With RPBE//r²SCAN+rVV10, we obtain for the etch step (*O)3Si(NH2) + HF(g) + H2O(g) → (*O)2SiF(NH2) + *OH + H2O(g) (HF breaking the Si-O back bond, with H2O as the proton's relay) on α-cristobalite SiO2(101) with 4.9 × 10¹⁴ NH2 cm⁻² (simulation cell of 1.63 nm²) (remark: not checked against measurements; a better way to the gas may need less; the surface is metastable, as it has a lower form) a desorption energy of the gas-phase product of 0.27 eV.